{"formula": "MnNi5Zn6", "sg": "Immm", "case": "(001) surface, slab thickness = 5.6 Å", "xc": "PET-OMat-S (machine-learned potential)", "surface energy per unit area [J/m²]": 1.50}
{"formula": "PbSnSe2", "sg": "R-3m", "case": "(11-20) surface, slab thickness = 4.3 Å", "xc": "PBEsol", "surface energy per unit area [J/m²]": 0.25}
{"formula": "Pd2In3", "sg": "P-3m1", "case": "(11-20) surface, 9.1 Å film", "xc": "SCAN+rVV10", "electron work function [eV]": 4.54}
{"formula": "Ti2Ni3Cu3", "sg": "R32", "xc": "HISS", "theoretical energy gap [eV]": 0.00}